Calculated properties

Formula; System; Theory; Remark; Shortest bond length O-O [Å]; Longest bond length O-O [Å]; Height above the adsorbate-free surface's top heavy atom [Å]
low-cristobalite SiO2 (101) facet terminated by single silanols at 4.9/nm²; "O atom (in C9H24HfN3O3; bonded to 2 O) of the adsorbed product of the step O-Hf(NEtMe)3* + O3 → O-Hf(NEtMe)2(NMeCHMe-OOOH)* (earlier: Hf(NEtMe)4 binds at O-H and loses NEtMe as HNEtMe), coverage 0.61 × 10¹⁴ cm⁻²"; r²SCAN+rVV10; the product may have lower forms; 1.39; 1.50; 2.6